Simulation summary

bare copper(111), reaction [C6H6N]* + TiI4 → I* + [C6H6N]TiI3 at a full inhibitor layer of aniline (bound by aniline → C6H6N* + ½ H2; 5.4 per nm²), less one molecule per cell,, 1.48 nm² cell, gas at 10 Pa by transition-state theory on r2SCAN+rVV10 (remark: not checked against measurements; a lower path may exist; from a constrained structure, not a true saddle; with estimated vibrations) → log10 of the prefactor of the reaction from the adsorbed state in s⁻¹ (400 °C) 13.1, log10 of the rate constant of the reaction from the adsorbed state in s⁻¹ (400 °C) -4.3
bare W(110), reaction [C2H3O2]* + Hf(MeCp)2Me2 → Me* + [C2H3O2]Hf(MeCp)2Me* (Hf(MeCp)2Me2 = dimethylbis(methylcyclopentadienyl)hafnium) at a full inhibitor layer of acetic acid (bound by AcOH → C2H3O2* + ½ H2; 7.4 per nm²), 1.48 nm² cell, gas at 10 Pa by transition-state theory on r2SCAN+rVV10 (remark: not checked against measurements; from a constrained structure, not a true saddle; with estimated vibrations) → log10 of the prefactor of the reaction from the adsorbed state in s⁻¹ (250 °C) 11.3, log10 of the rate constant of the reaction from the adsorbed state in s⁻¹ (250 °C) -52.5
bare ruthenium(10-10), reaction MoCl5 → MoCl4* + Cl* at a full inhibitor layer of aniline (bound by aniline → C6H6N* + ½ H2; 3.3 per nm²), 0.92 nm² cell, gas at 10 Pa by transition-state theory on r2SCAN+rVV10 (remark: not checked against measurements; each molecule is taken to wait as the bound ion; its electronic state is in doubt; r2SCAN+rVV10's magnetism here may be an artefact; the adsorbed precursor is ionized, so this holds only at about one per cell; the inhibitors move aside, over an unknown barrier; with estimated vibrations) → log10 of the prefactor of the reaction from the adsorbed state in s⁻¹ (400 °C) 10.9, log10 of the rate constant of the reaction from the adsorbed state in s⁻¹ (400 °C) 4.1
bare TiN(100), reaction MoO2Cl2 → MoO2Cl2* (between the inhibitors) at a full inhibitor layer of butylsilane (bound by SiH3(nBu) → SiC4H11* + ½ H2; 5.6 per nm²), less one molecule per cell,, 1.78 nm² cell, gas at 10 Pa by transition-state theory on r2SCAN+rVV10 (remark: not checked against measurements; from a constrained structure, not a true saddle; may include the layer's own decomposition; the reference layer relaxed to a lower form; the top may be a constrained point on the way into the layer; with estimated vibrations) → log10 of the prefactor of the reaction from the adsorbed state in s⁻¹ (400 °C) 12.2
monoclinic HfO<sub>2</sub>(-111) hydroxylated to 2.3 OH/nm² at terminal sites and 2.3 OH/nm² at bridging sites, reaction O-H* + Ru(EtCp)2 → O-Ru(EtCp)* + EtCpH (Ru(EtCp)2 = bis(ethylcyclopentadienyl)ruthenium) at a full inhibitor layer of (dimethylamino)trimethylsilane (bound by SiMe3(NMe2) + H* → SiC3H9* + C2H7N; 3.1 per nm²), 1.31 nm² cell, gas at 10 Pa by transition-state theory on r2SCAN+rVV10 (remark: not checked against measurements; crowded by its periodic images; from a constrained structure, not a true saddle; with estimated vibrations) → log10 of the prefactor of the reaction from the adsorbed state in s⁻¹ (250 °C) 13.2, log10 of the rate constant of the reaction from the adsorbed state in s⁻¹ (250 °C) -45.4